DFT results

| compound | space group | method | remark | energy of formation [eV per atom] |
|---|---|---|---|---|
| Ba4MgZn3Ge4 | Imm2 | DFT-PBEsol | - | -0.49 |
| Ti2MoNi | P4/mmm | DFT (LDA) | doubtful: it includes the strain energy of another functional's geometry | -0.28 |
| NaHgPS4 | I-4 | DFT-r2SCAN | - | -0.57 |
| Ga5AlP4As2 | Pm | DFT-r2SCAN | - | -0.53 |